{"compound": "layered hexagonal GaN alloyed with Be and Sn (25% and 25% of the cation sublattice, respectively), flat layers imposed", "system": "cell and ions relaxed to zero stress, single Ga24Be12Sn12N48 SQS cell", "method": "r2SCAN+rVV10", "effective coordination number of N": 3.0, "mean N bond length [Å]": 1.877}
{"compound": "the reaction H2* → 2 H* on Ru(10-15) precovered with 2.4 acac per nm²", "system": "1.69 nm² cell, acac: acetylacetonate", "method": "harmonic transition-state theory on r2SCAN+rVV10//rev-vdW-DF2", "remark": "the same calculation in rev-vdW-DF2 missed its lab check on clean surfaces' barriers; it may split as it lands", "200 °C forward rate constant, log10(k/s⁻¹)": 12.2, "300 °C forward rate constant, log10(k/s⁻¹)": 12.4, "400 °C forward rate constant, log10(k/s⁻¹)": 12.5}
{"compound": "extra tin atom in porous organosilicate glass (SiCOH) with a 2:3 methyl-to-Si ratio", "system": "charge state q = 0, arithmetic mean over cells", "method": "r2SCAN+rVV10 on r2SCAN geometries", "remark": "not checked against measurements; the glass is a bond-switching model", "migration energy barrier to a distance of 10 Å, referenced to the lowest site [eV]": 2.11}
{"compound": "non-crystalline In–Ga–Zn oxide with [In]:[Ga]:[Zn] = 2:3:1", "system": "Ga atom (bonded to 5 O; 3.76 Å from the defect) at an O vacancy holding one H (charge -1; as H on metal; the missing O was bonded to 1 In, 2 Ga and 1 Zn; nearest metals Zn at 1.6 Å, Ga at 2.0 Å, Ga at 2.1 Å, In at 2.5 Å and Ga at 2.9 Å)", "method": "HSE06 on r2SCAN geometries", "remark": "such values missed their lab check; a learned potential made the glass; it may ionize in a larger cell; metals trap two of the electrons, and in HSE06 such forms are almost never as stable as charge +1", "⁷¹Ga quadrupole coupling constant (C_Q) [MHz]": -24.0}
{"compound": "intermediate in the aqueous cleavage of the Si-O bond of Si(OH)-O at a bridgehead of the cage Si(OSiH2O)3SiH (a cluster model of SiO2) by water (helped by H3PO4)", "system": "3 further explicit waters, etchant at 1 mol/L, associative path; at this point: adduct", "method": "B3LYP-D4/C-PCM", "distance between the central Si and the leaving O [Å]": 1.806}
{"compound": "a-InGaZnO4 (cooling rate 3 K/ps)", "system": "nearest metal to an H on metal at an O vacancy holding one H (charge -1; with two electrons trapped on metals)", "method": "r2SCAN ΔSCF", "remark": "not checked against measurements; a learned potential made the glass; without the cell's charged background, about 0.2 eV higher per unit of positive charge; some sites may ionize in a larger cell; most sites are probably less stable than at charge +1", "In 3d BE shift vs. the defect-free film's In mean (average of 6 In sites) [eV]": -0.10, "lowest In 3d chemical shift from the mean indium binding energy in the defect-free film (6 sites where the atom is indium) [eV]": -0.58, "Eb(In 3d, highest of 6 In sites) − Eb(In 3d, defect-free film mean) [eV]": 0.23}
{"compound": "Li-Ta co-doped wurtzite GaN with 16.7% Li and 16.7% Ta on the cation sites", "system": "no applied stress, one quasirandom Ga32Li8Ta8N48 supercell, single-domain homogeneous reversal by way of the h-BN-type structure", "method": "r2SCAN", "remark": "the same calculation in r2SCAN+rVV10 missed its lab check; real films switch at far lower fields", "intrinsic coercive field from max. dE/dP along the path, forward switching [MV/cm]": 17.0, "backward-switching intrinsic Ec, from the steepest gradient of the energy–polarization path [MV/cm]": 19.5}
{"compound": "protolytic elimination of CH3OH from Si(OCH3)3(OH) + H2O to form Si(OCH3)2(OH)2 in the gas phase", "method": "PW6B95-D3(BJ)//ωB97X-D3(BJ)", "remark": "the same calculation in ωB97M-V missed its lab check on activation energies", "enthalpy barrier at 298 K with respect to the free reactants on the singlet potential energy surface [kJ mol⁻¹]": 79.4}
{"compound": "Y at the Σ13 (320) symmetric tilt grain boundary about [001] in fcc Cu", "system": "solute at its minimum-energy site, area per solute 0.69 nm²", "method": "r2SCAN", "distance between the yttrium solute and its closest copper neighbor [Å]": 2.77, "Q_Bader(Y solute) [e]": 1.64, "Voronoi polyhedral volume of the Y solute atom [Å^3]": 15.9}
{"compound": "reaction Rh(cod)(Cp)* → Rh(Cp)* + cod* on Rh(111) precovered with 10.2 H per nm²", "system": "1.57 nm² cell, cod: 1,5-cyclooctadiene", "method": "harmonic transition-state theory on optB88-vdW//rev-vdW-DF2", "remark": "the same calculation in rev-vdW-DF2 missed its lab check on clean surfaces' barriers; DFT didn't follow the whole path; may be too fast, as any rise to the separated fragments isn't counted", "200 °C forward rate constant, log10(k/s⁻¹)": -1.0, "300 °C forward rate constant, log10(k/s⁻¹)": 1.6, "400 °C forward rate constant, log10(k/s⁻¹)": 3.4}
{"compound": "gaseous ZrF(NMe2)2", "system": "name: bis(dimethylamido)fluorozirconium", "method": "binary-encounter-Bethe (BEB) theory on G0W0 levels//ωB97X-D3(BJ)", "remark": "not checked against measurements", "total electron-impact ionization cross section Q_ion(8 eV) [Å²]": 0.502, "total electron-impact ionization cross section Q_ion(10 eV) [Å²]": 1.39, "total electron-impact ionization cross section Q_ion(12 eV) [Å²]": 2.52, "total electron-impact ionization cross section Q_ion(15 eV) [Å²]": 4.66, "total electron-impact ionization cross section Q_ion(20 eV) [Å²]": 9.61, "total electron-impact ionization cross section Q_ion(30 eV) [Å²]": 16.6}
{"compound": "clean m-ZrO2(-111)", "system": "C atom (in C2H6ClSi; bonded to 3 H and Si; one of 2 alike) of reacted SiMe2Cl2 (split into C2H6ClSi (on O and Zr) and Cl (on Zr)), coverage 0.75 × 10¹⁴ cm⁻²", "method": "HSE06 ΔSCF on r2SCAN+rVV10 geometries", "remark": "its lab check passed, but had no case like this; other products may be lower", "binding energy Eb of the carbon 1s level with respect to the vacuum level of the surface without adsorbates (calibrated to one measured line) [eV]": 289.65}